Computed values

crystal & functional & remark & log10 of the rate constant in cm³ molecule⁻¹ s⁻¹ (100 °C, high-pressure limit) & log10 of the rate constant in cm³ molecule⁻¹ s⁻¹ (200 °C, high-pressure limit) & log10 of the rate constant in cm³ molecule⁻¹ s⁻¹ (300 °C, high-pressure limit) & log10 of the rate constant in cm³ molecule⁻¹ s⁻¹ (400 °C, high-pressure limit) \\
\hline
OsO4 + H2S → OsO3(OH)(SH) (addition, gas phase) & transition-state theory with Eckart tunneling on PW6B95-D3(BJ)//ωB97X-D3(BJ) & not checked against measurements; may be far slower at low pressure & -28.4 & -25.2 & -23.0 & -21.4 \\